First-principles data

Nb substituting for Al at the Σ3 (111)[1-10] symmetric tilt grain boundary in CsCl-type RhAl, one solute atom per 0.61 nm² by RPBE (remark: not checked against measurements) → lowest segregation energy, referenced to a substitutional site in bulk RhAl (negative values favour segregation) -0.38 eV